Computed values

When conduction electrons in orthorhombic KClO4 is calculated with HSE06 with spin–orbit coupling, the 300 K Seebeck coefficient when doped to 1e+18 carriers per cubic centimeter is -419 μV/K, the 300 K Seebeck coefficient when doped to 1e+19 carriers per cubic centimeter is -227 μV/K and the 300 K Seebeck coefficient when doped to 1e+20 carriers per cubic centimeter is -77 μV/K. We ran HSE06 with spin–orbit coupling on conduction electrons in α-PbO2-type ZnF2 and found that its 300 K Seebeck coefficient when doped to 1e+18 carriers per cubic centimeter is -390 μV/K, its 300 K Seebeck coefficient when doped to 1e+19 carriers per cubic centimeter is -201 μV/K and its 300 K Seebeck coefficient when doped to 1e+20 carriers per cubic centimeter is -62 μV/K. When conduction electrons in rock salt LuBi is calculated with HSE06 with spin–orbit coupling, the 300 K Seebeck coefficient when doped to 1e+18 carriers per cubic centimeter is -7 μV/K, the 300 K Seebeck coefficient when doped to 1e+19 carriers per cubic centimeter is -7 μV/K, the 300 K Seebeck coefficient when doped to 1e+20 carriers per cubic centimeter is -7 μV/K and the 300 K Seebeck coefficient when doped to 1e+21 carriers per cubic centimeter is -8 μV/K. When electrons in Sc6MoO12 (R-3) is calculated with r2SCAN with spin–orbit coupling (remark: The electrons are so heavy that they may hop rather than move in bands, which the calculation assumes), the 300 K Seebeck coefficient when doped to 1e+18 carriers per cubic centimeter is -746 μV/K, the 300 K Seebeck coefficient when doped to 1e+19 carriers per cubic centimeter is -548 μV/K, the 300 K Seebeck coefficient when doped to 1e+20 carriers per cubic centimeter is -349 μV/K and the 300 K Seebeck coefficient when doped to 1e+21 carriers per cubic centimeter is -146 μV/K. When conduction electrons in monoclinic LiHoO2 (#14) is calculated with HSE06, the 300 K Seebeck coefficient when doped to 1e+18 carriers per cubic centimeter is -394 μV/K, the 300 K Seebeck coefficient when doped to 1e+19 carriers per cubic centimeter is -204 μV/K and the 300 K Seebeck coefficient when doped to 1e+20 carriers per cubic centimeter is -64 μV/K. We ran r2SCAN with spin–orbit coupling on conduction electrons in tetragonal ScTiTaO6 (#102) and found that its 300 K Seebeck coefficient when doped to 1e+18 carriers per cubic centimeter is -691 μV/K, its 300 K Seebeck coefficient when doped to 1e+19 carriers per cubic centimeter is -493 μV/K, its 300 K Seebeck coefficient when doped to 1e+20 carriers per cubic centimeter is -297 μV/K and its 300 K Seebeck coefficient when doped to 1e+21 carriers per cubic centimeter is -115 μV/K. We ran HSE06 with spin–orbit coupling on conduction electrons in trigonal Lu2O2S (#164) and found that its 300 K Seebeck coefficient when doped to 1e+18 carriers per cubic centimeter is -420 μV/K, its 300 K Seebeck coefficient when doped to 1e+19 carriers per cubic centimeter is -235 μV/K, its 300 K Seebeck coefficient when doped to 1e+20 carriers per cubic centimeter is -118 μV/K and its 300 K Seebeck coefficient when doped to 1e+21 carriers per cubic centimeter is -38 μV/K. When valence-band holes in elpasolite Rb2KGaF6 is calculated with r2SCAN with spin–orbit coupling (remark: The holes are so heavy that they may hop rather than move in bands, which the calculation assumes), the 300 K Seebeck coefficient when doped to 1e+18 carriers per cubic centimeter is 854 μV/K, the 300 K Seebeck coefficient when doped to 1e+19 carriers per cubic centimeter is 655 μV/K, the 300 K Seebeck coefficient when doped to 1e+20 carriers per cubic centimeter is 457 μV/K and the 300 K Seebeck coefficient when doped to 1e+21 carriers per cubic centimeter is 258 μV/K. When electrons in HfS2 (Fd-3m) is calculated with r2SCAN with spin–orbit coupling (remark: The undoped crystal's own electrons and holes change the coefficient by 10 μV/K or more up to 10¹⁸ per cm³ at 900 K, and the second set's often at heavier doping and lower temperature too. Those values hang on the gap, and on giving electrons and holes the same relaxation time. r2SCAN usually makes a gap too narrow. HSE06 gives these bands a gap of 1.37 eV), the 300 K Seebeck coefficient when doped to 1e+18 carriers per cubic centimeter is -420 μV/K, the 300 K Seebeck coefficient when doped to 1e+19 carriers per cubic centimeter is -229 μV/K, the 300 K Seebeck coefficient when doped to 1e+20 carriers per cubic centimeter is -80 μV/K and the 300 K Seebeck coefficient when doped to 1e+21 carriers per cubic centimeter is -25 μV/K. We ran r2SCAN with spin–orbit coupling on conduction electrons in rhombohedral BiAsSe3 (#160) (remark: The undoped crystal's own electrons and holes change the coefficient by 10 μV/K or more up to 10¹⁸ per cm³ at 600 K and up to 10¹⁹ at 900 K, and the second set's often at heavier doping and lower temperature too. Those values hang on the gap, and on giving electrons and holes the same relaxation time. r2SCAN usually makes a gap too narrow. HSE06 gives these bands a gap of 0.46 eV) and found that its 300 K Seebeck coefficient when doped to 1e+18 carriers per cubic centimeter is -313 μV/K, its 300 K Seebeck coefficient when doped to 1e+19 carriers per cubic centimeter is -138 μV/K and its 300 K Seebeck coefficient when doped to 1e+20 carriers per cubic centimeter is -61 μV/K. When conduction electrons in monoclinic ZnGe2F6 (#15) is calculated with HSE06 with spin–orbit coupling, the 300 K Seebeck coefficient when doped to 1e+18 carriers per cubic centimeter is -724 μV/K, the 300 K Seebeck coefficient when doped to 1e+19 carriers per cubic centimeter is -526 μV/K, the 300 K Seebeck coefficient when doped to 1e+20 carriers per cubic centimeter is -330 μV/K and the 300 K Seebeck coefficient when doped to 1e+21 carriers per cubic centimeter is -147 μV/K. When valence-band holes in orthorhombic Ge5Te4S (#44) is calculated with r2SCAN with spin–orbit coupling (remark: The undoped crystal's own electrons and holes change the coefficient by 10 μV/K or more up to 10¹⁹ per cm³ at 600 K and up to 10¹⁹ at 900 K, and the second set's often at heavier doping and lower temperature too. Those values hang on the gap, and on giving electrons and holes the same relaxation time. r2SCAN usually makes a gap too narrow. HSE06 gives these bands a gap of 0.47 eV), the 300 K Seebeck coefficient when doped to 1e+18 carriers per cubic centimeter is 321 μV/K, the 300 K Seebeck coefficient when doped to 1e+19 carriers per cubic centimeter is 163 μV/K, the 300 K Seebeck coefficient when doped to 1e+20 carriers per cubic centimeter is 86 μV/K and the 300 K Seebeck coefficient when doped to 1e+21 carriers per cubic centimeter is 36 μV/K.